Calculated properties

Formula	Case	Method	Remark	Initial-state energy E_IS referenced to the isolated neutral passivated dangling bond and H2(g) [eV]	Transition-state energy E_TS referenced to the isolated neutral passivated dangling bond and H2(g) [eV]	Energy of the final state with respect to the neutral passivated site alone and a free H2 molecule [eV]
Si2N• dangling-bond center near the nitrided SiO2/Si(110) interface	0.3 Å into the amorphous SiO2 from interface 2, total charge 0, reaction: N-H + H′2 → N-H′ + HH′	r2SCAN+rVV10	one path at one site in one model; the same calculation in HSE06 missed its lab check	0.18	3.41	0.18
dangling bond of N3≡Ga• type near the GaN(0001)/Al2SiO5 interface	0.9 Å into the GaN from interface 1, the Ga face, (0001), of GaN against Al2SiO5, total charge 0, reaction: Ga-H + H′2 → Ga-H′ + HH′	HISS	one path at one site in one model; not checked against measurements	1.04	2.09	1.29